Q: What does r2SCAN+rVV10 give for the (001) surface of SbAsS3 [Pnma] (ending in S over AsS)?
A: The surface energy per unit area is 0.19 J m⁻².

Q: What does r2SCAN+rVV10 give for the (10-1) face of β-Hg3K2Ge2S8 (terminated by 2 S, with 2 S and Ge beneath)?
A: The surface energy per unit area is 0.34 J m⁻².

Task: estimate the r²SCAN result for the (112) face of tetragonal K2NaN3H6 [P4_2/m, #84] (terminated by 2 H (out of NH4), with a half layer of K, NH2 (out of NH4) and N beneath).
Answer: surface energy per unit area 0.20 J m⁻²

Q: What does r²SCAN give for the (001) face of orthorhombic Ga2Sr2S5 [Pbca, #61] (Sr-terminated, with S beneath)?
A: The surface energy per unit area is 0.63 J m⁻².

Task: estimate the r²SCAN result for the (10-11) face of hexagonal Ir3LaB2 [P6/mmm, #191] (terminated by a half layer of Ir, with B beneath).
Answer: surface energy per unit area 1.50 J m⁻²

Q: What does r²SCAN give for the (21-34) face of rhombohedral Bi3LuO6 [R-3, #148] (O-terminated, with O and Bi2O beneath)?
A: The surface energy per unit area is 0.50 J m⁻².

Task: estimate the r²SCAN result for the (011) face of monoclinic Y7LaO12 [C2/c, #15] (terminated by 3 O, with 6 O beneath).
Answer: surface energy per unit area 1.00 J m⁻²

Task: estimate the r²SCAN result for the (10-1) surface of BaCa(CO3)2 [P21/m] (ending in O over BaCO).
Answer: surface energy per unit area 0.56 J m⁻²

Task: estimate the r²SCAN result for the (0001) face of shandite-type In2Ni3S2 (terminated by a half layer of In, with S beneath).
Answer: surface energy per unit area 0.59 J m⁻²

Q: What does r2SCAN+rVV10 give for the (100) face of monoclinic SrAs2O4 [C2, #5] (terminated by 2 As, with 2 O beneath)?
A: The surface energy per unit area is 0.11 J m⁻².

Q: What does r2SCAN+rVV10 give for the (012) surface of BaSbSe2F [P-1] (ending in SbSe (out of SbSe2) over Se (out of SbSe2) and Ba)?
A: The surface energy per unit area is 0.37 J m⁻².

Task: estimate the r2SCAN+rVV10 result for the (1110) surface of MgCd4Te5 [I-4m2] (ending in MgCd4Te5 over MgCd4Te5).
Answer: surface energy per unit area 0.39 J m⁻²

Task: estimate the r²SCAN result for the (100) face of orthorhombic PtTiSi [Pnma, #62] (Ti-terminated, with Pt beneath).
Answer: surface energy per unit area 2.42 J m⁻²

Task: estimate the r²SCAN result for the (010) surface of Ba8Ni6N7 [C2/c] (ending in 2 Ba over 2 N).
Answer: surface energy per unit area 0.66 J m⁻²

Task: estimate the r²SCAN result for the (110) face of L21 MnRu2Si (MnRu2Si-terminated, with MnRu2Si beneath).
Answer: surface energy per unit area 2.39 J m⁻²

Task: estimate the r²SCAN result for the (112) face of monoclinic Pt3RhNb4 [C2/m, #12] (Pt3RhNb4-terminated, with Pt3RhNb4 beneath).
Answer: surface energy per unit area 2.38 J m⁻²

Task: estimate the r²SCAN result for the (100) face of orthorhombic CoZrP [Pnma, #62] (Zr-terminated, with Co beneath).
Answer: surface energy per unit area 2.69 J m⁻²

Task: estimate the r2SCAN+rVV10 result for the (201) face of orthorhombic AlSr3Sb3 [Cmce, #64] (Sr-terminated, with Sb, Sr, Sb, Al, Sr, Sb and Sr beneath).
Answer: surface energy per unit area 0.69 J m⁻²

Measurements on ZrC (Fm-3m) find a mean surface energy of 0.9 J/m².
Task: estimate the r²SCAN result for the (110) face of rocksalt zirconium(IV) carbide [Fm-3m, #225] (terminated by a half layer of ZrC, with ZrC beneath).
Answer: surface energy per unit area 2.59 J m⁻²

Task: estimate the r²SCAN result for the (111) surface of Ti6AuGa [Pm-3] (ending in half a plane of Au over 3 Ti).
Answer: surface energy per unit area 2.09 J m⁻²

Task: estimate the r²SCAN result for the (101) face of tetragonal Co2La3B2N3 [I4/mmm, #139] (terminated by a half layer of N, with La and Co beneath).
Answer: surface energy per unit area 1.75 J m⁻²

Q: What does r2SCAN+U give for the (102) face of triclinic V3BaO8 [P-1, #2] (terminated by a half layer of O, with O beneath)?
A: The surface energy per unit area is 0.35 J m⁻².

Q: What does r²SCAN give for the (130) face of orthorhombic CoBaOS [Cmcm, #63] (Co-terminated, with Ba beneath)?
A: The surface energy per unit area is 0.56 J m⁻².

Task: estimate the r²SCAN result for the (010) face of orthorhombic VBiCaO5 [Pbca, #61] (O-terminated, with Ca beneath).
Answer: surface energy per unit area 1.01 J m⁻²